First-principles data

According to r2SCAN+U, Sr16V8O31 [P1] has a calculated density of 5.12 g/cm3. At the r2SCAN+rVV10 level, BiRuF7 [P1, #1] shows a net spin moment of 0.00 Bohr magnetons per atom.